Q: What does HSE06 give for an Au interstitial defect in beta-N₄Si₃ [P6₃/m, no. 176] (spin state with total moment 1 μB for defect charge 0 and 0 μB for defect charge -1)?
A: The (1-/0) thermodynamic transition level above the valence band edge is 3.46 eV and the (1-/0) thermodynamic transition level below the conduction band edge is 2.30 eV.

Task: estimate the r2SCAN result for Zr on Hf's site next to interstitial H in monoclinic HfO2 [P21/c] (net spin 1 μB at charge 0 and 0 μB at charge -1, in a metastable form at charge 0) (remark: one charge is never the lowest (negative U); this method missed its lab check).
Answer: (1-/0) thermodynamic transition level above the valence band edge 1.91 eV and (1-/0) thermodynamic transition level below the conduction band edge 2.68 eV

Task: estimate the dielectric-dependent range-separated hybrid r2SCAN result for oxygen interstitial embedded in the layer of an unsupported 2H-WSe₂ monolayer (remark: a charge is only barely stable; such values missed their lab check).
Answer: (1-/0) thermodynamic transition level above the valence band edge 2.54 eV, (1-/0) thermodynamic transition level below the conduction band edge 0.04 eV and Fermi-level position of the 0/-1 charge-state transition, with the vacuum level as zero -3.23 eV

Q: What does DD-r2SCAN give for an Ir interstitial defect in 4H-CSi [P6₃mc, no. 186] (spin state with total moment 1 μB for defect charge 0 and 0 μB for defect charge -1)?
A: The (1-/0) thermodynamic transition level above the valence band edge is 2.14 eV and the (1-/0) thermodynamic transition level below the conduction band edge is 1.36 eV.

Q: What does DD-RSH-CAM give for a H interstitial defect in t-O₂Zr (remark: this method missed its lab check)?
A: The (1-/1+) thermodynamic transition level above the valence band edge is 4.77 eV and the (1-/1+) thermodynamic transition level below the conduction band edge is 1.90 eV.

Task: estimate the HSE06 result for Ge on S's site in free-standing monolayer 2H-MoS2 (remark: such values missed their lab check).
Answer: (0/1+) thermodynamic transition level above the valence band edge 0.20 eV, (0/1+) thermodynamic transition level below the conduction band edge 2.02 eV, Fermi-level position of the +1/0 charge-state transition, with the vacuum level as zero -6.18 eV, (1-/0) thermodynamic transition level above the valence band edge 1.34 eV, (1-/0) thermodynamic transition level below the conduction band edge 0.89 eV and Fermi-level position of the 0/-1 charge-state transition, with the vacuum level as zero -5.04 eV

Q: What does rev-vdW-DF2 give for substitutional Mo on the S site in freestanding 2H-WS₂ monolayer (remark: such values missed their lab check)?
A: The (0/1+) thermodynamic transition level above the valence band edge is 0.29 eV, the (0/1+) thermodynamic transition level below the conduction band edge is 1.57 eV, the Fermi-level position of the +1/0 charge-state transition, with the vacuum level as zero is -5.64 eV, the (1-/0) thermodynamic transition level above the valence band edge is 1.57 eV, the (1-/0) thermodynamic transition level below the conduction band edge is 0.29 eV and the Fermi-level position of the 0/-1 charge-state transition, with the vacuum level as zero is -4.36 eV.

Task: estimate the DD-r2SCAN result for a substitutional Ag dopant in diamond cubic Si (energetically preferred configuration in each charge state) (remark: the spin is unsure).
Answer: (0/1+) thermodynamic transition level above the valence band edge 0.27 eV, dε(+1/0)/dP, referenced to the VBM 0 meV/GPa and d(EC − ET)/dp, +1/0 level -17 meV/GPa
Experimentally, Si (Fd-3m) has a defect level above the valence band of 0.32 eV (for Ag, donor).